Task: estimate the r²SCAN+rVV10 result for a sheet of Sb6Se2Te7 in C2/m (2 layers).
Answer: E_vac − E_CBM 4.4 eV

Q: What does DFT (PBEsol) give for a neutral missing iron atom (VFe) in L12 Fe3Ge (32-atom cell)?
A: The average outward movement of the atoms coordinating the defect site is -0.034 Å and the largest displacement of a host atom is 0.053 Å.